{"formula": "AgFeO4", "sg": "P-1", "xc": "r2SCAN+U", "root-mean-square displacement of Ag along one axis at 0 K [angstrom]": 0.037, "root-mean-square displacement of Fe along one axis at 0 K [angstrom]": 0.040, "root-mean-square displacement of O along one axis at 0 K [angstrom]": 0.062}
{"formula": "BaCa2(CO3)2F2", "sg": "Cmcm", "xc": "r2SCAN meta-GGA", "root-mean-square displacement of Ba along one axis at 0 K [angstrom]": 0.039, "root-mean-square displacement of Ca along one axis at 0 K [angstrom]": 0.047, "root-mean-square displacement of C along one axis at 0 K [angstrom]": 0.052, "root-mean-square displacement of O along one axis at 0 K [angstrom]": 0.062, "root-mean-square displacement of F along one axis at 0 K [angstrom]": 0.066}